Ta5Ru (space group Cmmm); DFT-LDA; density of states within about 0.2 eV of the Fermi level: 0.796 states/eV per atom
orthorhombic Cu<sub>3</sub>Ge (0 0 1) surface, 9.0 Å film; r2SCAN+SOC; density of states within about 0.2 eV of the Fermi level: 0.308 states/eV per atom
Sc<sub>4</sub>Au<sub>3</sub>Ge (space group R-3m, No. 166); TASK; density of states within about 0.2 eV of the Fermi level: 0.417 states/eV per atom
Sc<sub>2</sub>RuNi (space group P4/mmm, No. 123); HSE; density of states within about 0.2 eV of the Fermi level: 0.306 states/eV per atom
Cu<sub>5</sub>Sn (space group Cmmm, No. 65); HSE03; density of states within about 0.2 eV of the Fermi level: 0.238 states/eV per atom
FeCo<sub>2</sub>Pt (1 1 0) surface (space group P4mm, No. 99), 3.7 Å film; HSEsol (remark: doubtful: the cells may be in different spin or electronic states, so their differences needn't come from the stated change); density of states within about 0.2 eV of the Fermi level: 0.343 states/eV per atom; spin polarisation near the Fermi level: -27.74 %; largest spin moment on one atom: 3.518 μB
HfNb<sub>4</sub>N<sub>5</sub> (1 0 0) surface (space group I4/m, No. 87), 7.0 Å film; HISS; density of states within about 0.2 eV of the Fermi level: 0.289 states/eV per atom
Sc<sub>2</sub>AsS (10-10) surface (space group R-3m, No. 166), 10.8 Å film; DFT-LDA; density of states within about 0.2 eV of the Fermi level: 0.566 states/eV per atom
ZrCoGe (0 1 0) surface (space group Pnma, No. 62), 7.8 Å film; GGA-PBEsol; density of states within about 0.2 eV of the Fermi level: 0.877 states/eV per atom
Ti<sub>2</sub>MoAu (1 1 0) surface (space group P4/mmm, No. 123), 9.1 Å film; mBEEF; density of states within about 0.2 eV of the Fermi level: 0.742 states/eV per atom
Y<sub>6</sub>PdCu<sub>5</sub> (0 1 0) surface (space group Cmmm, No. 65), 7.3 Å film; r²SCAN; density of states within about 0.2 eV of the Fermi level: 0.822 states/eV per atom
Sc<sub>2</sub>Mn<sub>2</sub>CSi<sub>2</sub> (1 0 0) surface (space group I4/mmm, No. 139), 3.8 Å film; r2SCAN+rVV10; density of states within about 0.2 eV of the Fermi level: 0.491 states/eV per atom; spin polarisation near the Fermi level: 10.99 %; largest spin moment on one atom: 3.878 μB
Y<sub>5</sub>GeTe<sub>4</sub> (0 0 1) surface (space group I4/m, No. 87), 12.0 Å film; HSE; density of states within about 0.2 eV of the Fermi level: 0.415 states/eV per atom
Ga<sub>2</sub>AsSb (space group P2<sub>1</sub>, No. 4); r2SCAN+SOC; density of states within about 0.2 eV of the Fermi level: 0.362 states/eV per atom
Rh<sub>5</sub>Zn<sub>4</sub>Si (1 0 1) surface (space group P4/mmm, No. 123), 8.7 Å film; r2SCAN+D3(BJ); density of states within about 0.2 eV of the Fermi level: 0.564 states/eV per atom
ScAuAg (1 1 0) surface (space group I4mm, No. 107), 5.0 Å film; HSE; density of states within about 0.2 eV of the Fermi level: 0.500 states/eV per atom